compound & case & method & remark & excess normal force per unit width per face along the 5.22 Å cell edge (positive in tension) [N/m] & half the slab's total excess 2D stress perpendicular to the 5.22 Å lattice vector (tensile positive) [N/m] & excess shear stress per face along the 5.22 Å cell edge (absolute value) [N/m] \\
\hline
a free-standing (011) film of 8 cation layers cut from polar orthorhombic (Pca21) HfO2 & polar axis c, with 1 HF taken up on each face per 37 Å² cell & r2SCAN+rVV10 & not checked against measurements; includes the effect of the field from its faces' net charge; it may have no barrier to the lower form; only metastable & -1.44 & 0.74 & 0.15 \\